Calculated properties

* atomic I adsorbed on Co/Si-terminated CoSi(100) precovered with 1.3 iPr-amd per nm², 1.56 nm² cell, iPr-amd: N,N'-diisopropylacetamidinate: rev-vdW-DF2 shortest I-Co distance (adsorbate I, surface Co) 2.65 angstrom, shortest I-Si distance (adsorbate I, surface Si) 2.92 angstrom